DFT results

Task: estimate the r2SCAN result for Ta4C2PS (P-6m2).
Answer: intrinsic resistivity at 300 K 34.9 μΩ cm

Q: What does LDA give for Pd3 Si1 (Pm-3m, #221)?
A: The theoretical VBM–CBM gap is 0.00 eV.

Q: What does r2SCAN give for Al1 Au4 Ca2 Ga1 Mg2 (C222, #21) ((010) biaxial strain, ε∥ = -4.5%, ε⊥ = 0) (remark: doubtful)?
A: The DOS within ~0.2 eV of EF is 0.381 states/eV per atom.

Q: What does HISS give for Mo1 N2 Ru1 Ti2 (Imm2, #44)?
A: The mean atomic volume is 11.3 Å³/atom.

Task: estimate the M05 result for BaCaAu2P2 (P-3m1) (on the lattice of BaCaAg2P2).
Answer: theoretical VBM–CBM gap 0.94 eV

Task: estimate the LDA result for Al1 Rb1 Si1 (P6_3/mmc, #194).
Answer: polycrystalline shear modulus in the Voigt-Reuss-Hill approximation 24.63 GPa, modulus of elasticity (Hill average) 60.30 GPa, second-order elastic constant C11 108.8 GPa, second-order elastic constant C12 34.57 GPa and second-order elastic constant C13 7.08 GPa

Task: estimate the PET-MAD-S 1.6 (machine-learned potential) result for Ba1 Na4 Sb2 (R-3m, #166).
Answer: compression modulus 23 GPa

Task: estimate the HSE06 result for Al3 Ga1 Sc2 (R-3m, #166).
Answer: mean atomic volume 17.8 Å³/atom

Q: What does DD-r2SCANH give for At3 Ca5 P3 Sr1 (Cm, #8)?
A: The theoretical VBM–CBM gap is 3.00 eV.

Task: estimate the HSE06 result for Cd2 Mg4 Se5 Te1 (P1, #1).
Answer: theoretical VBM–CBM gap 2.61 eV

Task: estimate the HSE06 result for Hf1 Mn4 Zr1 (F-43m, #216) (remark: doubtful).
Answer: minimum optical phonon frequency ω_min at the Γ point (imaginary modes negative) 98.82 1/cm

Q: What does HSE06 give for Rh3PtAl4 (P4/mmm)?
A: The theoretical VBM–CBM gap is 0.00 eV.

Q: What does PBEsol give for Ca2 Ga2 O5 (Fmmm, #69)?
A: The elastic Debye temperature θD is 516.4 K.

Task: estimate the HSE06 result for Cd1 Mg2 Se4 Zn1 (R3m, #160) (lattice fixed to that of Mg2CdZnS4).
Answer: mean nearest-neighbour distance 2.431 angstrom and Se-site bond length averaged over the 4 nearest neighbours 2.453 angstrom

Task: estimate the HSE06+D3 result for As1 F2 O6 P1 Ti1 (P3m1, #156) (remark: doubtful: two programs disagree under rVV10).
Answer: unit-cell edge length c 6.032 angstrom

Q: What does TPSS give for C4 Ge1 Pb5 (I-4m2, #119) ((001) biaxial strain, ε = +0.5%)?
A: The DOS within ~0.2 eV of EF is 0.136 states/eV per atom.